crystal & symmetry & theory & total DOS at the Fermi energy calculated with SOC [per eV per atom] \\
\hline
Hf$_{2}$AgZn & P4mm, no. 99 & r²SCAN & 0.31 \\
Hf$_{5}$NbIn$_{2}$ & I4/mmm, no. 139 & r²SCAN & 0.70 \\